Crystal	System	Theory	Remark	Log10 of the reaction probability per collision from the gas (300 °C, if the layer doesn't block it)
reaction Ru(EtCp)(dmpd)* → Ru(dmpd)* + (EtCp)* on Ru(0001) precovered with 0.6 dmpd per nm²	1.59 nm² cell, dmpd: 2,4-dimethylpentadienyl	harmonic transition-state theory on r2SCAN+rVV10//rev-vdW-DF2	the same calculation in rev-vdW-DF2 missed its lab check on clean surfaces' barriers; any barrier to entering the layer is left out; DFT didn't follow the whole path; the saddle is mainly another motion than the bond's breaking; may be too fast, as any rise to the separated fragments isn't counted	-1.5
the reaction Mo(PhEt)2* → Mo(cyclo[C(CHCH3)CHCHCHCHCH])(PhEt)* + H* on Mo(110) precovered with 9.1 H per nm²	1.75 nm² cell, PhEt: ethylbenzene	harmonic transition-state theory on RPBE//rev-vdW-DF2	any barrier to entering the layer is left out; may be too fast, as any rise to the separated fragments isn't counted	-12.2
elementary step RhCl(PF3)2* → RhCl(PF3)* + PF3* on Rh(111) at an H precoverage of 5.1 nm⁻²	1.57 nm² cell	harmonic transition-state theory on r2SCAN+rVV10//rev-vdW-DF2	the same calculation in rev-vdW-DF2 missed its lab check on clean surfaces' barriers; the slab's lower magnetic state isn't used; may be too fast, as any rise to the separated fragments isn't counted	0.0